Simulation summary

In5AlP5Sb (P3m1), neutral point defect In_P (site 2 of 5), 48-atom cell, from the pure elements / DFT-PBEsol / E_f 2.53 eV
Hf6GaSb2 (P-62m) / hybrid DFT (HSE06) / density of states N(E) averaged over approximately EF ± 0.4 eV 0.282 states/eV per atom
Mg4TeS3O16 (P-43m) / SevenNet-l3i5 (machine-learned potential) (remark: doubtful: the cell and its end members may not have kept one structure) / ΔH_mix relative to MgSO4 (F-43m) and MgTeO4 (F-43m) 8.575 meV per atom
SnPt3Se8 (P-3m1) / r2SCAN+SOC / density of states N(E) averaged over approximately EF ± 0.4 eV 0.136 states/eV per atom
Ba2AuP (R3m) / r2SCAN+SOC (remark: doubtful) / hole effective mass (harmonic mean over directions) 2.401 mₑ
MgZr6Bi2 (P-62m), (10-10)-oriented surface, 13.5 Å film / hybrid DFT (HSE06) / density of states N(E) averaged over approximately EF ± 0.2 eV 0.664 states/eV per atom
Cu3Au-type PtCu3, point defect Na_Pt, 12.5% Na / DFT-PBEsol / density of states N(E) averaged over approximately EF ± 0.4 eV 0.404 states/eV per atom
Au4In3Sn2Sb (P3m1), neutral point defect Au_In (site 1 of 3), 30-atom cell / DFT (r2SCAN) / density of states N(E) averaged over approximately EF ± 0.4 eV 0.372 states/eV per atom